Computed values

We ran r²SCAN on VNi2 on AlGaN2(10-10) and found that its energy per unit interface area is 2.11 J m⁻². When I41/amd Sn(100) on P63mc CdS(11-20) is calculated with r²SCAN+rVV10, the closest atomic contact across the interface is 2.65 angstrom and the interface dipole barrier is -0.61 eV.